Relaxed structures from a DFT study of an adlayer of Me-amd on Al-terminated Ni2Al3(10-11)

They can include metastable forms and reference structures, such as a clean host or a free molecule. Learned potentials proposed many of the starting structures, and made any amorphous part.

A slab (Al96C20H45N10Ni48), relaxed in rev-vdW-DF2 with the first 80 atoms held:
219
Lattice="14.4624 0 0 -5.5086 13.3723 0 0 0 27.5" pbc="T T F"
Al 3.022 0.398 6
Al 11.372 2.069 6
Al 5.26 3.741 6
Al -0.852 5.412 6
Al 7.498 7.084 6
Al 1.386 8.755 6
Al 9.737 10.427 6
Al 3.625 12.099 6
Al 5.679 1.039 6.108
Al 8.526 1.554 6.054
Al -0.432 2.711 6.108
Al 2.414 3.226 6.054
Al 7.918 4.382 6.108
Al 10.764 4.897 6.054
Al 1.806 6.054 6.108
Al 4.652 6.569 6.054
Al 10.156 7.725 6.108
Al -1.46 8.24 6.054
Al 4.044 9.397 6.108
Al 6.891 9.912 6.054
Al -2.068 11.068 6.108
Al 0.779 11.583 6.054
Al 6.283 12.74 6.108
Al -5.333 13.255 6.054
Ni 1.365 1.507 7.418
Ni 9.716 3.178 7.418
Ni 3.604 4.85 7.418
Ni -2.508 6.521 7.418
Ni 5.842 8.193 7.418
Ni -0.27 9.864 7.418
Ni 8.081 11.536 7.418
Ni 1.969 13.207 7.418
Ni 10.133 0.478 7.528
Ni 4.022 2.149 7.528
Ni 12.372 3.821 7.528
Ni 6.26 5.492 7.528
Ni 0.148 7.164 7.528
Ni 8.498 8.835 7.528
Ni 2.386 10.507 7.528
Ni -3.725 12.178 7.528
Al 5.819 0.945 8.839
Al -0.292 2.617 8.839
Al 8.058 4.288 8.839
Al 1.946 5.96 8.839
Al 10.296 7.631 8.839
Al 4.184 9.303 8.839
Al -1.928 10.974 8.839
Al 6.423 12.646 8.839
Al 2.973 0.43 8.892
Al 8.477 1.587 8.946
Al 11.324 2.102 8.892
Al 2.365 3.258 8.946
Al 5.212 3.773 8.892
Al 10.716 4.929 8.946
Al -0.9 5.445 8.892
Al 4.604 6.601 8.946
Al 7.45 7.116 8.892
Al -1.508 8.273 8.946
Al 1.338 8.788 8.892
Al 6.843 9.944 8.946
Al 9.689 10.459 8.892
Al 0.73 11.616 8.946
Al 3.577 12.131 8.892
Al -5.381 13.287 8.946
Ni 10.275 0.383 10.257
Ni 4.163 2.054 10.257
Ni 12.514 3.726 10.257
Ni 6.402 5.397 10.257
Ni 0.29 7.069 10.257
Ni 8.64 8.74 10.257
Ni 2.529 10.412 10.257
Ni -3.583 12.083 10.257
Ni 12.932 1.025 10.366
Ni 6.82 2.696 10.366
Ni 0.708 4.368 10.366
Ni 9.058 6.04 10.366
Ni 2.946 7.711 10.366
Ni -3.166 9.383 10.366
Ni 5.185 11.054 10.366
Ni -0.927 12.726 10.366
Al 4.724 6.543 11.637
Al -1.412 8.181 11.636
Al -5.265 13.227 11.619
Al 2.912 0.442 11.734
Al 8.603 1.501 11.71
Al 11.251 2.128 11.719
Al 2.506 3.156 11.697
Al 5.153 3.836 11.715
Al 10.85 4.835 11.705
Al -0.935 5.494 11.739
Al 1.939 5.969 11.685
Al 7.392 7.139 11.73
Al 1.252 8.807 11.721
Al 6.985 9.85 11.698
Al 9.645 10.527 11.723
Al -1.941 10.979 11.706
Al 0.883 11.536 11.719
Al 3.536 12.187 11.74
Al 6.403 12.66 11.709
Al 5.773 0.99 11.768
Al -0.363 2.653 11.759
Al 8.016 4.313 11.766
Al 10.229 7.667 11.784
Al 4.114 9.341 11.764
Ni 13.145 0.896 13.221
Ni 1.293 1.591 13.231
Ni 0.859 4.236 13.179
Ni -2.591 6.543 13.243
Ni 3.16 7.599 13.247
Ni 5.783 8.28 13.24
Ni 5.328 10.923 13.192
Ni -0.765 12.639 13.196
Ni 6.993 2.566 13.26
Ni 9.624 3.255 13.295
Ni 3.467 4.923 13.269
Ni 9.231 5.916 13.274
Ni -2.976 9.228 13.251
Ni -0.369 9.965 13.295
Ni 7.955 11.585 13.287
Ni 1.887 13.275 13.315
Al 11.45 2.173 14.333
Al 5.138 3.604 14.326
Al 5.08 6.297 14.339
Al -1.043 7.961 14.343
Al 1.514 8.959 14.333
Al 9.604 10.223 14.335
Al -4.91 12.968 14.306
Al 3.108 0.584 14.37
Al -0.943 5.233 14.381
Al 1.573 6.212 14.355
Al 7.611 7.252 14.357
Al -2.287 11.215 14.402
Al 3.532 11.978 14.372
Al 6.089 12.862 14.405
Al 8.746 1.465 14.65
Al 7.851 4.37 14.627
Al 5.748 0.979 14.673
Al -0.35 2.606 14.677
Al 2.476 3.221 14.686
Al 10.873 4.821 14.679
Al 10.291 7.638 14.696
Al 4.151 9.316 14.687
Al 6.949 9.892 14.698
Al 0.837 11.554 14.699
N 5.553 0.664 16.615
H 12.934 0.941 16.636
N 8.557 1.775 16.598
N 0.081 2.281 16.581
N 2.038 3.533 16.59
N 7.999 4.065 16.576
H 3.483 5.041 16.604
N 10.981 5.141 16.628
N 10.675 7.457 16.615
H 2.918 7.703 16.631
N 4.524 9.043 16.603
N 6.564 10.162 16.61
N 0.41 11.729 16.611
H 8.276 11.357 16.705
H 7.927 6.15 16.761
H 10.098 9.454 16.827
H 3.82 13.213 16.795
H 5.499 2.737 16.896
H 10.961 3.066 16.899
H 1.045 9.756 16.851
C 8.214 2.91 17.228
C 11.046 6.33 17.238
C -0.02 12.842 17.219
C 13.705 1.335 17.316
C 1.072 2.882 17.251
C 2.861 4.494 17.327
C 3.579 8.211 17.349
C 5.538 9.607 17.27
C 8.877 0.615 17.433
C 5.131 1.827 17.394
H 4.03 1.912 17.443
C 11.326 3.963 17.422
C 7.773 5.26 17.391
C 10.633 8.687 17.405
C 0.454 10.5 17.402
C 7.525 10.94 17.39
H 12.42 3.85 17.535
H -2.824 9.096 17.619
H -0.547 10.056 17.562
H -0.169 0.476 17.687
H 6.738 5.318 17.779
H 7.981 0.172 17.905
H 2.241 5.231 17.866
H 4.093 7.431 17.937
H 7.043 11.787 17.91
H 2.933 8.797 18.028
H 3.549 4.018 18.05
H 8.056 10.329 18.142
H 9.617 0.856 18.218
H 13.187 1.794 18.177
H 8.478 5.333 18.236
H 5.535 1.813 18.419
H 10.865 3.984 18.423
H 10.093 8.552 18.359
H 0.937 10.653 18.383
C -0.634 12.745 18.6
H 4.065 0.104 18.713
C 8.062 2.892 18.737
C 11.584 6.406 18.651
C 1.085 2.799 18.76
H -2.089 5.659 18.802
C 5.545 9.651 18.78
H -1.053 11.749 18.776
H -2.454 7.392 18.863
H 1.11 1.744 19.076
H 7.787 1.897 19.1
H 7.293 3.6 19.065
H 5.58 10.696 19.123
H 0.168 3.237 19.187
H 9.005 3.173 19.236
H 1.947 3.306 19.2
H 4.664 9.179 19.221
H 6.443 9.155 19.18
H 10.795 6.212 19.398
H 0.107 12.943 19.393

A slab (Al96C20H45N10Ni48), relaxed in rev-vdW-DF2 with the first 80 atoms held:
219
Lattice="14.4624 0 0 -5.5086 13.3723 0 0 0 27.5" pbc="T T F"
Al 3.022 0.398 6
Al 11.372 2.069 6
Al 5.26 3.741 6
Al -0.852 5.412 6
Al 7.498 7.084 6
Al 1.386 8.755 6
Al 9.737 10.427 6
Al 3.625 12.099 6
Al 5.679 1.039 6.108
Al 8.526 1.554 6.054
Al -0.432 2.711 6.108
Al 2.414 3.226 6.054
Al 7.918 4.382 6.108
Al 10.764 4.897 6.054
Al 1.806 6.054 6.108
Al 4.652 6.569 6.054
Al 10.156 7.725 6.108
Al -1.46 8.24 6.054
Al 4.044 9.397 6.108
Al 6.891 9.912 6.054
Al -2.068 11.068 6.108
Al 0.779 11.583 6.054
Al 6.283 12.74 6.108
Al -5.333 13.255 6.054
Ni 1.365 1.507 7.418
Ni 9.716 3.178 7.418
Ni 3.604 4.85 7.418
Ni -2.508 6.521 7.418
Ni 5.842 8.193 7.418
Ni -0.27 9.864 7.418
Ni 8.081 11.536 7.418
Ni 1.969 13.207 7.418
Ni 10.133 0.478 7.528
Ni 4.022 2.149 7.528
Ni 12.372 3.821 7.528
Ni 6.26 5.492 7.528
Ni 0.148 7.164 7.528
Ni 8.498 8.835 7.528
Ni 2.386 10.507 7.528
Ni -3.725 12.178 7.528
Al 5.819 0.945 8.839
Al -0.292 2.617 8.839
Al 8.058 4.288 8.839
Al 1.946 5.96 8.839
Al 10.296 7.631 8.839
Al 4.184 9.303 8.839
Al -1.928 10.974 8.839
Al 6.423 12.646 8.839
Al 2.973 0.43 8.892
Al 8.477 1.587 8.946
Al 11.324 2.102 8.892
Al 2.365 3.258 8.946
Al 5.212 3.773 8.892
Al 10.716 4.929 8.946
Al -0.9 5.445 8.892
Al 4.604 6.601 8.946
Al 7.45 7.116 8.892
Al -1.508 8.273 8.946
Al 1.338 8.788 8.892
Al 6.843 9.944 8.946
Al 9.689 10.459 8.892
Al 0.73 11.616 8.946
Al 3.577 12.131 8.892
Al -5.381 13.287 8.946
Ni 10.275 0.383 10.257
Ni 4.163 2.054 10.257
Ni 12.514 3.726 10.257
Ni 6.402 5.397 10.257
Ni 0.29 7.069 10.257
Ni 8.64 8.74 10.257
Ni 2.529 10.412 10.257
Ni -3.583 12.083 10.257
Ni 12.932 1.025 10.366
Ni 6.82 2.696 10.366
Ni 0.708 4.368 10.366
Ni 9.058 6.04 10.366
Ni 2.946 7.711 10.366
Ni -3.166 9.383 10.366
Ni 5.185 11.054 10.366
Ni -0.927 12.726 10.366
Al 2.49 3.195 11.639
Al 6.958 9.873 11.633
Al 2.915 0.491 11.706
Al 5.781 0.959 11.736
Al 8.621 1.499 11.72
Al 11.276 2.151 11.742
Al -0.322 2.64 11.718
Al 5.163 3.804 11.742
Al 10.841 4.832 11.705
Al -0.969 5.491 11.709
Al 1.887 5.99 11.745
Al 4.739 6.506 11.687
Al 7.392 7.16 11.723
Al -1.382 8.208 11.664
Al 1.295 8.822 11.747
Al 4.153 9.33 11.718
Al 9.625 10.487 11.72
Al 0.856 11.524 11.685
Al 3.497 12.163 11.704
Al -5.244 13.195 11.689
Al 8.015 4.32 11.752
Al 10.257 7.671 11.756
Al -1.996 11.015 11.792
Al 6.359 12.68 11.753
Ni 13.072 0.891 13.187
Ni 6.959 2.584 13.184
Ni 0.919 4.247 13.231
Ni 3.527 4.935 13.234
Ni 9.237 5.939 13.208
Ni 3.091 7.589 13.168
Ni -0.32 9.928 13.239
Ni 5.404 10.945 13.231
Ni 8.02 11.625 13.233
Ni -0.739 12.597 13.247
Ni 1.239 1.552 13.271
Ni 9.618 3.242 13.338
Ni -2.626 6.571 13.266
Ni 5.711 8.25 13.274
Ni -2.967 9.252 13.305
Ni 1.864 13.281 13.283
Al 2.905 0.218 14.308
Al -0.852 5.399 14.334
Al 7.296 9.666 14.332
Al 9.859 10.59 14.339
Al 3.706 12.241 14.308
Al 11.291 1.977 14.374
Al -0.568 2.769 14.432
Al 2.792 2.96 14.358
Al 5.305 3.85 14.399
Al 7.409 6.993 14.354
Al -1.169 8.041 14.429
Al 1.395 8.735 14.415
Al 3.912 9.514 14.435
Al 7.885 4.405 14.523
Al 5.619 1.081 14.575
Al 1.847 6.018 14.629
Al 4.709 6.532 14.648
Al 10.088 7.731 14.632
Al 0.999 11.46 14.609
Al 8.556 1.495 14.691
Al 10.919 4.822 14.681
Al -1.907 10.994 14.699
Al 6.362 12.677 14.667
Al -5.264 13.216 14.681
N 5.85 1.159 16.528
N 14.347 0.044 16.607
N 8.123 1.718 16.601
N 10.961 5.229 16.632
N 2.201 5.786 16.556
N 4.344 6.713 16.568
N 9.969 7.367 16.592
N -1.511 10.793 16.614
N 0.748 11.398 16.567
N 6.732 12.417 16.587
H 4.014 0.181 16.732
H 1.572 1.272 16.689
H 0.291 4.938 16.667
H 6.002 7.974 16.693
H 8.981 9.209 16.744
H 4.944 11.333 16.66
H 12.313 3.639 16.792
H 2.579 12.38 16.779
H 10.176 1.951 16.892
H -3.566 10.582 16.884
C 6.923 1.613 17.188
C 3.295 6.19 17.216
C -0.319 10.923 17.216
C 4.654 0.863 17.314
C 1.124 5.185 17.341
C 10.416 6.287 17.253
C 7.796 12.883 17.256
C 0.924 0.72 17.386
C 9.242 2.124 17.446
C 5.395 7.347 17.363
C 9.212 8.345 17.383
C -2.64 10.38 17.442
C 1.939 11.697 17.359
C 5.691 11.739 17.357
H 4.054 1.768 17.53
C 11.79 4.34 17.458
H 2.539 10.793 17.578
H 9.203 3.199 17.699
H 8.246 7.933 17.725
H -2.621 9.298 17.669
H 1.431 4.238 17.823
H 6.077 6.608 17.826
H 1.566 0.013 17.944
H 6.087 10.886 17.938
H -1.905 4.905 18.015
H 0.502 1.455 18.093
H 0.734 5.868 18.116
H 5.166 12.42 18.053
H 11.21 3.74 18.18
H 4.985 8.003 18.15
H 4.895 0.354 18.262
H 9.767 8.703 18.265
H 1.692 12.205 18.307
H 9.296 1.538 18.382
H -2.697 10.942 18.391
C 6.776 2.058 18.627
C 3.332 6.061 18.721
C -0.179 10.491 18.661
H 7.405 2.937 18.819
C 10.28 6.273 18.763
C 7.793 12.784 18.764
H 5.74 2.328 18.856
H -0.83 9.634 18.872
H 0.852 10.197 18.884
H 2.872 5.119 19.044
H 9.248 6.521 19.049
H 4.354 6.09 19.108
H 7.658 11.736 19.073
H 10.527 5.303 19.196
H 2.762 6.878 19.197
H 10.932 7.032 19.228
H 8.718 13.15 19.215
H 6.949 13.349 19.191
H 7.087 1.271 19.335
H -0.46 11.298 19.359

A slab (Al96C20H45N10Ni48), relaxed in rev-vdW-DF2 with the first 80 atoms held:
219
Lattice="14.4624 0 0 -5.5086 13.3723 0 0 0 27.5" pbc="T T F"
Al 3.022 0.398 6
Al 11.372 2.069 6
Al 5.26 3.741 6
Al -0.852 5.412 6
Al 7.498 7.084 6
Al 1.386 8.755 6
Al 9.737 10.427 6
Al 3.625 12.099 6
Al 5.679 1.039 6.108
Al 8.526 1.554 6.054
Al -0.432 2.711 6.108
Al 2.414 3.226 6.054
Al 7.918 4.382 6.108
Al 10.764 4.897 6.054
Al 1.806 6.054 6.108
Al 4.652 6.569 6.054
Al 10.156 7.725 6.108
Al -1.46 8.24 6.054
Al 4.044 9.397 6.108
Al 6.891 9.912 6.054
Al -2.068 11.068 6.108
Al 0.779 11.583 6.054
Al 6.283 12.74 6.108
Al -5.333 13.255 6.054
Ni 1.365 1.507 7.418
Ni 9.716 3.178 7.418
Ni 3.604 4.85 7.418
Ni -2.508 6.521 7.418
Ni 5.842 8.193 7.418
Ni -0.27 9.864 7.418
Ni 8.081 11.536 7.418
Ni 1.969 13.207 7.418
Ni 10.133 0.478 7.528
Ni 4.022 2.149 7.528
Ni 12.372 3.821 7.528
Ni 6.26 5.492 7.528
Ni 0.148 7.164 7.528
Ni 8.498 8.835 7.528
Ni 2.386 10.507 7.528
Ni -3.725 12.178 7.528
Al 5.819 0.945 8.839
Al -0.292 2.617 8.839
Al 8.058 4.288 8.839
Al 1.946 5.96 8.839
Al 10.296 7.631 8.839
Al 4.184 9.303 8.839
Al -1.928 10.974 8.839
Al 6.423 12.646 8.839
Al 2.973 0.43 8.892
Al 8.477 1.587 8.946
Al 11.324 2.102 8.892
Al 2.365 3.258 8.946
Al 5.212 3.773 8.892
Al 10.716 4.929 8.946
Al -0.9 5.445 8.892
Al 4.604 6.601 8.946
Al 7.45 7.116 8.892
Al -1.508 8.273 8.946
Al 1.338 8.788 8.892
Al 6.843 9.944 8.946
Al 9.689 10.459 8.892
Al 0.73 11.616 8.946
Al 3.577 12.131 8.892
Al -5.381 13.287 8.946
Ni 10.275 0.383 10.257
Ni 4.163 2.054 10.257
Ni 12.514 3.726 10.257
Ni 6.402 5.397 10.257
Ni 0.29 7.069 10.257
Ni 8.64 8.74 10.257
Ni 2.529 10.412 10.257
Ni -3.583 12.083 10.257
Ni 12.932 1.025 10.366
Ni 6.82 2.696 10.366
Ni 0.708 4.368 10.366
Ni 9.058 6.04 10.366
Ni 2.946 7.711 10.366
Ni -3.166 9.383 10.366
Ni 5.185 11.054 10.366
Ni -0.927 12.726 10.366
Al 2.49 3.195 11.639
Al 6.958 9.873 11.632
Al 2.915 0.491 11.706
Al 5.782 0.959 11.736
Al 8.621 1.498 11.72
Al 11.276 2.151 11.742
Al -0.322 2.64 11.718
Al 5.163 3.804 11.742
Al 10.841 4.832 11.705
Al -0.969 5.491 11.709
Al 1.887 5.989 11.745
Al 4.739 6.505 11.687
Al 7.392 7.16 11.723
Al -1.382 8.208 11.664
Al 1.296 8.822 11.747
Al 4.154 9.33 11.717
Al 9.625 10.487 11.72
Al 0.856 11.524 11.685
Al 3.497 12.162 11.704
Al -5.245 13.194 11.689
Al 8.015 4.32 11.752
Al 10.257 7.671 11.756
Al -1.996 11.015 11.792
Al 6.359 12.68 11.753
Ni 13.072 0.89 13.187
Ni 6.959 2.583 13.184
Ni 0.919 4.247 13.231
Ni 3.527 4.935 13.234
Ni 9.237 5.939 13.208
Ni 3.091 7.588 13.168
Ni -0.32 9.927 13.239
Ni 5.404 10.944 13.231
Ni 8.02 11.625 13.233
Ni -0.739 12.596 13.247
Ni 1.239 1.551 13.271
Ni 9.618 3.242 13.338
Ni -2.625 6.571 13.266
Ni 5.711 8.25 13.274
Ni -2.967 9.252 13.304
Ni 1.864 13.281 13.283
Al 2.905 0.218 14.308
Al -0.852 5.399 14.334
Al 7.296 9.666 14.332
Al 9.859 10.59 14.338
Al 3.706 12.241 14.308
Al 11.292 1.976 14.374
Al -0.567 2.768 14.432
Al 2.792 2.959 14.358
Al 5.305 3.85 14.399
Al 7.409 6.992 14.354
Al -1.169 8.04 14.429
Al 1.395 8.734 14.415
Al 3.912 9.514 14.434
Al 7.885 4.404 14.524
Al 5.619 1.08 14.576
Al 1.846 6.018 14.629
Al 4.709 6.531 14.649
Al 10.088 7.731 14.632
Al 0.999 11.46 14.609
Al 8.556 1.495 14.691
Al 10.919 4.822 14.681
Al -1.906 10.994 14.699
Al 6.362 12.677 14.668
Al -5.263 13.215 14.68
N 5.851 1.156 16.528
N 14.349 0.037 16.607
N 8.124 1.716 16.601
N 10.96 5.23 16.631
N 2.2 5.785 16.555
N 4.343 6.713 16.568
N 9.968 7.367 16.592
N -1.51 10.791 16.614
N 0.749 11.396 16.566
N 6.735 12.41 16.586
H 4.015 0.178 16.731
H 1.573 1.267 16.691
H 0.292 4.934 16.666
H 6.002 7.972 16.692
H 8.981 9.209 16.744
H 4.947 11.324 16.658
H 12.314 3.64 16.793
H 2.58 12.377 16.78
H 10.177 1.949 16.891
H -3.565 10.579 16.884
C 6.924 1.609 17.188
C 3.294 6.19 17.216
C -0.318 10.918 17.215
C 4.655 0.859 17.314
C 1.123 5.183 17.34
C 10.414 6.287 17.253
C 7.801 12.871 17.256
C 0.928 0.709 17.387
C 9.243 2.12 17.447
C 5.394 7.347 17.363
C 9.211 8.345 17.382
C -2.638 10.374 17.441
C 1.941 11.693 17.359
C 5.696 11.727 17.355
H 4.055 1.764 17.533
C 11.789 4.34 17.458
H 2.541 10.788 17.575
H 9.204 3.194 17.703
H 8.245 7.934 17.725
H -2.619 9.292 17.664
H 1.432 4.237 17.824
H 6.075 6.608 17.828
H 1.573 -0.001 17.938
H 6.093 10.872 17.932
H -1.907 4.906 18.016
H 0.507 1.439 18.101
H 0.732 5.867 18.114
H 4.984 8.005 18.149
H 5.171 12.405 18.055
H 11.209 3.74 18.18
H 4.896 0.348 18.261
H 9.766 8.703 18.265
H 1.694 12.198 18.308
H 9.299 1.531 18.38
H -2.694 10.934 18.392
C 6.778 2.05 18.63
C 3.329 6.062 18.722
C -0.177 10.482 18.659
H 7.407 2.929 18.824
C 10.277 6.273 18.762
C 7.804 12.759 18.763
H 5.742 2.319 18.86
H -0.827 9.624 18.868
H 0.855 10.189 18.881
H 2.874 5.118 19.044
H 9.245 6.521 19.048
H 4.351 6.097 19.111
H 7.679 11.706 19.061
H 10.522 5.301 19.196
H 2.754 6.877 19.195
H 10.929 7.029 19.229
H 8.727 13.129 19.213
H 6.957 13.312 19.198
H 7.09 1.261 19.335
H -0.457 11.287 19.36

A slab (Al96C24H54N12Ni48), relaxed in rev-vdW-DF2 with the first 80 atoms held:
234
Lattice="14.4624 0 0 -5.5086 13.3723 0 0 0 27.5" pbc="T T F"
Al 3.022 0.398 6
Al 11.372 2.069 6
Al 5.26 3.741 6
Al -0.852 5.412 6
Al 7.498 7.084 6
Al 1.386 8.755 6
Al 9.737 10.427 6
Al 3.625 12.099 6
Al 5.679 1.039 6.108
Al 8.526 1.554 6.054
Al -0.432 2.711 6.108
Al 2.414 3.226 6.054
Al 7.918 4.382 6.108
Al 10.764 4.897 6.054
Al 1.806 6.054 6.108
Al 4.652 6.569 6.054
Al 10.156 7.725 6.108
Al -1.46 8.24 6.054
Al 4.044 9.397 6.108
Al 6.891 9.912 6.054
Al -2.068 11.068 6.108
Al 0.779 11.583 6.054
Al 6.283 12.74 6.108
Al -5.333 13.255 6.054
Ni 1.365 1.507 7.418
Ni 9.716 3.178 7.418
Ni 3.604 4.85 7.418
Ni -2.508 6.521 7.418
Ni 5.842 8.193 7.418
Ni -0.27 9.864 7.418
Ni 8.081 11.536 7.418
Ni 1.969 13.207 7.418
Ni 10.133 0.478 7.528
Ni 4.022 2.149 7.528
Ni 12.372 3.821 7.528
Ni 6.26 5.492 7.528
Ni 0.148 7.164 7.528
Ni 8.498 8.835 7.528
Ni 2.386 10.507 7.528
Ni -3.725 12.178 7.528
Al 5.819 0.945 8.839
Al -0.292 2.617 8.839
Al 8.058 4.288 8.839
Al 1.946 5.96 8.839
Al 10.296 7.631 8.839
Al 4.184 9.303 8.839
Al -1.928 10.974 8.839
Al 6.423 12.646 8.839
Al 2.973 0.43 8.892
Al 8.477 1.587 8.946
Al 11.324 2.102 8.892
Al 2.365 3.258 8.946
Al 5.212 3.773 8.892
Al 10.716 4.929 8.946
Al -0.9 5.445 8.892
Al 4.604 6.601 8.946
Al 7.45 7.116 8.892
Al -1.508 8.273 8.946
Al 1.338 8.788 8.892
Al 6.843 9.944 8.946
Al 9.689 10.459 8.892
Al 0.73 11.616 8.946
Al 3.577 12.131 8.892
Al -5.381 13.287 8.946
Ni 10.275 0.383 10.257
Ni 4.163 2.054 10.257
Ni 12.514 3.726 10.257
Ni 6.402 5.397 10.257
Ni 0.29 7.069 10.257
Ni 8.64 8.74 10.257
Ni 2.529 10.412 10.257
Ni -3.583 12.083 10.257
Ni 12.932 1.025 10.366
Ni 6.82 2.696 10.366
Ni 0.708 4.368 10.366
Ni 9.058 6.04 10.366
Ni 2.946 7.711 10.366
Ni -3.166 9.383 10.366
Ni 5.185 11.054 10.366
Ni -0.927 12.726 10.366
Al 4.72 6.537 11.619
Al -5.267 13.222 11.623
Al 2.908 0.456 11.711
Al 8.601 1.501 11.707
Al 11.245 2.135 11.713
Al 2.503 3.16 11.689
Al 5.155 3.831 11.712
Al 10.856 4.85 11.722
Al -0.949 5.5 11.734
Al 1.924 5.978 11.692
Al 7.389 7.142 11.716
Al -1.385 8.185 11.709
Al 1.259 8.822 11.708
Al 6.981 9.846 11.689
Al 9.632 10.518 11.713
Al 0.871 11.536 11.719
Al 3.527 12.187 11.727
Al 6.399 12.666 11.696
Al 5.756 0.977 11.786
Al -0.365 2.658 11.751
Al 8.014 4.311 11.763
Al 10.235 7.663 11.787
Al 4.112 9.344 11.751
Al -1.972 10.996 11.76
Ni 13.148 0.909 13.214
Ni 1.284 1.596 13.218
Ni 0.853 4.242 13.168
Ni 3.165 7.594 13.209
Ni 5.763 8.279 13.217
Ni 5.334 10.927 13.167
Ni 6.986 2.554 13.25
Ni 9.62 3.27 13.301
Ni 3.463 4.906 13.255
Ni 9.219 5.911 13.267
Ni -2.587 6.594 13.313
Ni -2.995 9.24 13.258
Ni -0.363 9.956 13.293
Ni 7.942 11.595 13.258
Ni -0.767 12.597 13.263
Ni 1.89 13.278 13.308
Al 3.09 0.549 14.322
Al 11.449 2.187 14.319
Al 5.125 3.571 14.315
Al 5.059 6.282 14.301
Al 7.561 7.222 14.335
Al 1.469 8.874 14.31
Al 9.608 10.267 14.317
Al 3.57 12.007 14.347
Al -4.928 12.975 14.311
Al -0.906 5.33 14.362
Al 1.625 6.187 14.371
Al 6.102 12.871 14.382
Al 8.749 1.472 14.639
Al 7.827 4.36 14.624
Al -1.231 8.167 14.649
Al -2.155 11.056 14.616
Al 5.738 0.948 14.7
Al -0.365 2.647 14.657
Al 2.467 3.205 14.671
Al 10.896 4.84 14.695
Al 10.211 7.64 14.701
Al 4.115 9.33 14.654
Al 6.95 9.886 14.67
Al 0.912 11.522 14.687
H 3.075 7.507 16.55
H 12.915 0.974 16.609
N 8.676 1.816 16.594
N 0.068 2.304 16.562
N 2.048 3.518 16.582
N 7.826 4.013 16.581
H 3.559 4.958 16.615
N -1.274 8.543 16.601
N 4.538 8.999 16.561
N 6.517 10.216 16.577
N -2.152 10.729 16.574
N 5.663 0.634 16.656
H 4.573 2.399 16.747
N 10.891 5.123 16.661
H 6.718 5.778 16.719
N 10.133 7.333 16.659
H 9.061 9.111 16.735
H 8.156 11.51 16.666
N 0.911 11.796 16.651
H -2.768 12.724 16.73
H 11.362 3.097 16.849
H -0.106 6.819 16.775
H 1.419 9.779 16.809
H 3.671 13.168 16.811
C 1.067 2.886 17.238
C 8.297 2.934 17.229
C -1.756 9.626 17.229
C 5.517 9.616 17.235
C 13.675 1.375 17.297
C 2.899 4.445 17.33
C 10.547 6.238 17.313
C 3.706 8.035 17.281
C 7.381 11.115 17.339
C 0.571 12.91 17.306
C 9.19 0.718 17.414
C 5.058 1.704 17.445
C 11.449 4.021 17.441
C 7.246 5.086 17.393
C -0.669 7.499 17.432
C 9.501 8.393 17.441
C 1.447 10.685 17.431
C -2.67 11.838 17.376
H 12.529 4.169 17.639
H -0.213 0.518 17.694
H 10.243 0.881 17.716
H 2.507 10.849 17.708
H 6.818 11.978 17.741
H 4.317 7.28 17.808
H -3.681 11.63 17.779
H 2.303 5.214 17.853
H 8.006 5.675 17.935
H 5.794 2.283 18.029
H -1.417 6.893 17.971
H 3.024 8.504 18.014
H 4.275 1.331 18.131
H 13.146 1.851 18.143
H 3.549 3.943 18.07
H 6.504 4.709 18.121
H 8.675 8.014 18.073
H 10.209 8.945 18.081
H 0.046 7.91 18.168
H 7.887 10.613 18.184
H -2.008 12.106 18.215
H 8.589 0.542 18.318
H 0.872 10.483 18.348
H 10.93 3.863 18.397
C 1.07 2.8 18.747
C 8.405 2.969 18.745
C -1.852 9.607 18.746
C 5.501 9.671 18.746
C 10.63 6.259 18.831
C 0.663 12.925 18.821
H 1.101 1.744 19.063
H 9.332 2.488 19.08
H 8.39 3.991 19.133
H -1.932 8.586 19.131
H -2.719 10.177 19.099
H 5.507 10.72 19.083
H 6.15 0.569 19.223
H 7.573 2.426 19.221
H 0.145 3.229 19.168
H 1.923 3.312 19.196
H 11.569 5.809 19.177
H 10.571 7.275 19.229
H 4.623 9.182 19.174
H 6.403 9.198 19.168
H -0.959 10.059 19.207
H 1.59 12.442 19.158
H 9.812 5.677 19.285
H -0.172 12.371 19.279
